Computed values

compound	case	theory	remark	post-relaxation number of broken bonds between the remaining slab atoms	newly formed bond count in the slab among the atoms that remain, after relaxation
rearranged form of amorphous Si3N4 with NH2 and NH	one impact of a neutral 35 eV Ar atom, incident along the normal, aimed at a point 0.1 Å from the highest Si atom, on a line that passes 0.60 Å from H 0.7 Å above the top and 0.66 Å from N at the top, slab at 0 K	r2SCAN molecular dynamics	not checked against measurements; a longer run might end differently; one trajectory, not a mean; a learned potential made the glass	3	6